Calculated properties

- the aqueous cleavage of the Si-N bond of Si(NHSiH3)2(OH)-NHSiH3 (a cluster model of silicon nitride) by H3PO4, 3 further explicit waters, etchant at 1 mol/L, associative path: ωB97M-V/SMD//B3LYP-D4 (remark: this method missed its lab check) Gibbs energy of the first intermediate relative to the separated reactants (adduct, 25 °C) 6.8 kJ/mol, Gibbs energy of the second intermediate relative to the separated reactants (adduct, 25 °C) 3.6 kJ/mol, Gibbs energy of the second transition state relative to the separated reactants (Si-N breaks, 25 °C) 9.9 kJ/mol
- aqueous YCl2(H2O)-OY(OH)2(H2O) + H2O2 reaction (Y–O cleaved, etchant O–O bond preserved, Y2O3 cluster model), microsolvated by 3 extra waters, 1 mol/L etchant, metal binds the entering ligand first: LC-ωPBE-D3(BJ)/SMD//B3LYP-D4 (remark: this method missed its lab check; a structure keeps a stray imaginary mode; includes the metal's uptake of water; the metal may hold too few waters; forms with a further bridge, which can be much lower, were left out) Gibbs energy of the first intermediate relative to the separated reactants (with the bond whole and a new group other than water on the metal, 25 °C) -106.9 kJ/mol